Crystal, Functional, Valence offset (film less substrate) [eV], Conduction offset (film less substrate) [eV]
BaSiF6(10-10) covered by K2PtS2(001), r2SCAN+rVV10 with HSE06 band edges, 6.21, -1.70
"hexagonal MoTe2(0001) covered by CaSO4(001), lattice match 2", r2SCAN+rVV10 with HSE06 band edges, -3.40, 3.61
"Fm-3m K2PdCl6(111) on P63mc ZnO(0001)B, fit 2", r2SCAN+rVV10 with HSE06 band edges, -0.926, -1.31
Ba2ZnAs2(010) covered by Cu2SiSe3(010), r2SCAN+rVV10 with HSE06 band edges, -0.390, -0.0933